Calculated properties

compound & symmetry & system & functional & result \\
\hline
Ba2Se3 & P-1 & - & HISS & computed smallest direct gap 2.572 eV \\
Ga2Pd2ScY (11-20) & P-3m1 & 8.8 Å film & WC & work function 3.81 eV \\
Ni4Cu3Al7 & Amm2 & Zn substituting for Ni (site 3 of 4), 12.5% Zn & r²SCAN & density of states within about 0.4 eV of the Fermi level 0.272 states/eV per atom \\
AlIn4PAs4 & I-4m2 & Zn_In defect (next to 2 As and 2 P), 1 in 12 & r²SCAN+rVV10 & computed widest gap near the Fermi level 0.760 eV; computed gap between filled and empty levels 0.000 eV \\
ordered MoS1.5Te0.5 & C2/m & - & r²SCAN+D3(BJ) & hole mass (harmonic mean over directions) 0.985 m_e \\
GaAlIn4F12 & C2/m & - & PET-MAD-S 1.6 (machine-learned potential) & shear modulus (Hill average) 25.21 GPa; Young's modulus (Hill average) 66.65 GPa; highest zone-centre vibration of the computed cell 606.4 cm⁻¹; Poisson's ratio (Hill average) 0.322; longitudinal speed of sound in a polycrystal 4.323 km/s; transverse speed of sound in a polycrystal 2.215 km/s \\
Sn3GeS4Se4 & Pm & sheet, 2 layers & HSE06+D3 & computed smallest direct gap 1.321 eV \\
VTa3N4 (11-20) & P-6m2 & 7.2 Å film & PBEsol & computed band gap 0.00 eV \\
Al3IrTi & Pm-3m & - & OFR2 & density of states within about 0.4 eV of the Fermi level 0.684 states/eV per atom; spin polarisation near the Fermi level 42.79 %; largest spin moment on one atom 0.798 μB \\
yttrium scandate (10-11) & R-3 & 18.2 Å film & r²SCAN+D3(BJ)-ATM & electron affinity 1.15 eV \\
Zn2ZrMg & Fm-3m & - & r²SCAN & lattice constant a 6.536 Å; density 5.859 g/cm³; mean distance to the nearest neighbour 2.830 Å; shortest distance between two atoms 2.830 Å \\
AlMn4Ge & Pmc2_1 & - & optB86b-vdW & density of states within about 0.4 eV of the Fermi level 1.023 states/eV per atom; spin polarisation near the Fermi level -10.33 %; largest spin moment on one atom 2.524 μB \\
Ti2WSiC4 & Pm & B_C defect (next to 1 Si, 2 Ti and 1 W), 1 in 16 & PET-OMat-S (machine-learned potential) & substitution energy 1.09 eV \\
Co2NiAl & I-4m2 & neutral Al-on-Co antisite (site 1 of 2), 32-atom cell & HSE06 & density of states within about 0.4 eV of the Fermi level 0.333 states/eV per atom; spin polarisation near the Fermi level -19.53 %; net spin moment of the cell 27.58 μB; largest spin moment on one atom 1.901 μB \\
W4ZnMg3O16 & C2 & - & PET-OMAD-S (machine-learned potential) & volume 11.0 Å³/atom \\
Zn7MgSe2Te6 & P1 & neutral Se_Te defect (site 5 of 6), 32-atom cell, from the pure elements & PBEsol & formation energy -0.69 eV \\